Calculated properties

At the DFT-LDA level, CuPt-ordered Ga0.5Al0.5As (11-20) (10.0 Å thick film) shows an ionization potential of 5.33 eV.
In experiments on CaF2 (Fm-3m), the ionisation energy is 11.96 eV (printed as work function, counted from valence band top). According to HSE06@PBE, the (111) surface of CaF2 (Fm-3m) (9.2 Å film) has an ionization potential of 9.85 eV.
At the SCAN level, the (001) surface of NaSbO2 (C2/c) (8.7 Å film) shows an ionization potential of 4.80 eV.
At the GGA-PBEsol level, a free-standing 2D crystal of Sb2Se3 shows an ionization potential of 5.42 eV.
Measurements on AlN (P63mc) find an ionisation energy of 9.5 eV (air-exposed epitaxial film, unchanged after sputter and anneal, synchrotron ARUPS). At the AM05 level, the (11-20) surface of wurtzite AlN (P63mc) (9.4 Å film) shows an ionization potential of 5.90 eV.
According to r2SCAN+rVV10, Zn4SSe2Te (11-20) (#156) (10.0 Å thick film) has an ionization potential of 5.62 eV.
At the DFT-LDA level, thenardite-type Ag2SO4 (001) (12.3 Å thick film) shows an ionization potential of 6.48 eV.
As measured, CdSe (P63mc) has an ionisation energy of 6.65 eV. According to HSEsol, wurtzite CdSe (10-10) (3.7 Å thick film) has an ionization potential of 6.10 eV.
At the r²SCAN level, TiRbPBr2 (11-20) (#187) (8.4 Å thick film) shows an ionization potential of 4.46 eV.
At the PBE+D3(BJ) level, a free-standing 2D crystal of ordered Sb2Se1.5Te1.5 (#8) (2 layers thick) (remark: doubtful) shows an ionization potential of 4.63 eV.
According to GGA-PBEsol, B4 MgSe (10-10) (14.6 Å thick film) has an ionization potential of 6.24 eV.
At the r2SCAN+D3(BJ) level, a free-standing 2D crystal of CdI2-type MgI2 (2 layers thick) shows an ionization potential of 6.65 eV.
At the GGA-PBE level, GaAlIn3N2As3 (010) (#8) (5.8 Å thick film) shows an ionization potential of 4.96 eV.
At the HSEsol level, the (11-20) surface of wurtzite CdO (P63mc) (7.3 Å film) shows an ionization potential of 6.90 eV.
According to DFT-LDA, LuLa3O6 (010) (#8) (7.7 Å thick film) has an ionization potential of 4.36 eV.
According to GGA-PBE, a (10-10) film of Sr2MgH6 (about 9 Å thick (on the ordered crystal's own axes)) has an ionization potential of 2.83 eV.
As measured, BaO (Fm-3m) has an ionisation energy of 5 eV (photoemission threshold). According to SCAN, rock-salt BaO (001) (5.5 Å thick film) has an ionization potential of 3.06 eV.
According to GGA-PBE, the (110) surface of BeZnO2 (I-42d) (4.6 Å film) has an ionization potential of 6.22 eV.
At the GGA-PBEsol level, the (110) surface of diaspore (HAlO2) (4.1 Å thick film) shows an ionization potential of 6.63 eV.
At the HSE06@PBE level, a free-standing 2D crystal of CdCl2 (#166) (5 layers thick) shows an ionization potential of 8.90 eV.
At the HSE06@PBE level, a free-standing 2D crystal of Bi3SbTe6 (#8) (3 layers thick) (remark: doubtful) shows an ionization potential of 4.95 eV.
According to GGA-PBE, ordered In0.8Al0.2Sb (100) (#44) (9.1 Å thick film) has an ionization potential of 4.47 eV.
Experimentally, SiO2 (amorphous) has an ionisation energy of 9.4 eV. At the r²SCAN level, α-cristobalite SiO2 (001) (#92) (5.3 Å thick film) shows an ionization potential of 8.26 eV.
According to PBEsol+D3, a sheet of SnGe3S2Se6 (remark: doubtful) has an ionization potential of 5.54 eV.